Simulation summary

1. Sc2N (scandium nitride) in Fd-3m: r²SCAN mean atomic volume 15.9 Å^3/atom
2. N2O in Pnma: rev-vdW-DF2 mean atomic volume 16.0 Å^3/atom